Calculated properties

At the rev-vdW-DF2 level, adsorbed Si$_2$H$_6$ on NiSi(111) (mixed Ni/Si termination, Cl precoverage 6.9 nm⁻²) (slab cell with a surface area of 1.16 nm²) shows a d$_{min}$(Si–Ni), adsorbate Si to surface Ni of 2.70 Å, a d$_{min}$(H–Ni), adsorbate H to surface Ni of 1.62 Å, a longest Si–H bond in the adsorbed species of 1.58 Å and a Si–Si bond distance in the adsorbate of 2.36 Å. According to rev-vdW-DF2, SiH$_2$CH$_3$ adsorbate on delta-Ni$_2$Si(100) indexed with b < a < c, Ni termination, precovered with CH$_3$ at 7.6 nm⁻² (slab cell with a surface area of 1.05 nm²) (remark: the surface itself rearranges; the layer rearranges into a higher form than its reference, and a lower one may exist; the search may have missed a lower arrangement of the layer) has a d$_{min}$(Si–Ni), adsorbate Si to surface Ni of 2.27 Å, a d$_{min}$(H–Ni), adsorbate H to surface Ni of 1.62 Å, a longest C–H bond in the adsorbed species of 1.10 Å, a d_C–Si of the adsorbed species of 1.89 Å and a longest Si–H bond in the adsorbed species of 1.66 Å.